Al2 In1 N4 Y1 (I-4), neutral H(i), 40-atom supercell, elemental reference states
functional: hybrid DFT (HSE06)
remark: doubtful: it includes the strain energy of another functional's geometry
formation energy: 1.64 eV

Al3 Ga2 In1 Sb6 (Cm), neutral In(Ga) (site 2 of 2), 36-atom supercell, elemental reference states
functional: PET-MAD-S 1.6+D3(BJ) (machine-learned potential)
formation energy: 0.10 eV

C1 Ga1 Nb1 Ti1 (P63mc), neutral V(Ga), 32-atom supercell, elemental reference states
functional: DFT (PBEsol)
formation energy: 3.11 eV

Hg1 Te2 Zn1 (Pna21), neutral V(Hg), 32-atom supercell, elemental reference states
functional: hybrid DFT (HSE06)
remark: doubtful: it includes the strain energy of another functional's geometry
formation energy: 2.50 eV